- W(110) (clean surface), surface W atom (bonded to 10 W, and to 3 C of the adsorbate; 0.1 Å above the adsorbate-free surface's top heavy atom) beside intact adsorbed Mo(C6H6)2, coverage = 0.88/nm2: r2SCAN on r2SCAN+rVV10 geometries (remark: partly dissociated, with a bond stretched by over 18%) W Bader charge (ground state) 0.41 e, Bader atomic charge q(W) in the core-hole final state, hole charge counted -0.20 e